tetragonal CMo2NTi2 in I-4m2, at 6 GPa / PBE / density of electronic states g(E) within roughly 0.2 eV on either side of the Fermi level: 0.826 states/eV per atom
monoclinic HfO6SnSr2 in C2/m, -1% biaxial strain in the (001) plane / MACE-MPA-0 (machine-learned potential) / average volume per atom: 13.6 Å3/atom
trigonal Al2B2N3P in P3m1 / PBEsol / hole effective mass (harmonic mean over directions): 0.380 m₀
ZrSeTe in P-6m2, on the lattice of MoSeTe / PBE / density of electronic states g(E) within roughly 0.2 eV on either side of the Fermi level: 0.755 states/eV per atom
orthorhombic B4Fe7Ni in Amm2, at 2.5 GPa / r²SCAN / density of electronic states g(E) within roughly 0.4 eV on either side of the Fermi level: 0.470 states/eV per atom / near-E_F spin polarization: -37.46 % / maximum local spin moment: 2.501 μ_B
cubic Cu4HN in P-43m, +2.4% biaxial strain in the (001) plane, other dimensions held / PET-OMat-S (machine-learned potential) / softest optical mode frequency at q = 0 (negative if unstable): 56.98 cm-1
trigonal ordered MoTaS3.5Se0.5 in P3m1, on the lattice of Mo2V2S7Se / optB88-vdW (remark: doubtful) / density of electronic states g(E) within roughly 0.4 eV on either side of the Fermi level: 0.351 states/eV per atom
fcc ruthenium / PBEsol / density: 12.56 g/cm³ / average nearest-neighbour interatomic distance: 2.663 Å / length of lattice vector a: 3.767 Å / minimum pair distance r_min around Ru sites: 2.663 Å [experimental value: Ru (P63/mmc): density = 12.44 g/cm³]
monoclinic ordered Pb4CdS2.5Te2.5 in Cm, -1% uniaxial strain along [100] / SevenNet-0 (machine-learned potential) / E_strain: 0.391 meV/atom / σ (uniaxial, tension positive): -0.406 GPa
HfTaNb2N4 in P2/m, at 2.5 GPa / SCAN / calculated bandgap energy: 0.00 eV
pyrite-type RuS2 in Pa-3 / PBE+SOC (remark: doubtful: it includes the strain energy of another functional's geometry) / formation energy per atom: -0.54 eV per atom [experimental value: formation enthalpy = -0.67923 eV/atom (298 K)]
Cd5SeTe4 in I4/mmm, at 2 GPa / PBEsol / average volume per atom: 25.3 Å3/atom
Sb2S2Te in I4/mmm / PBEsol / softest optical mode frequency at q = 0 (negative if unstable): -63.30 cm-1
monoclinic NiRuSi2 in P21 / PBEsol / K_0: 232 GPa
tetragonal ordered Sc0.5Ga0.5N in P-4m2 / PBEsol / softest optical mode frequency at q = 0 (negative if unstable): 193.6 cm-1 / one-third of the trace of the high-frequency dielectric tensor: 6.601 / direction-averaged n(0): 2.569 / birefringence (n_e − n_o): 0.012
Ta2WCN2 in Pm, +1.2% biaxial strain in the (010) plane / PET-MAD-S 1.6 (machine-learned potential) / average volume per atom: 11.6 Å3/atom